Simulation summary

We ran DFT-HSE06 on a (110) film of Ir₅CoAl₄ (film thickness ~8 Å) and found that its computed band gap is 0.0 eV.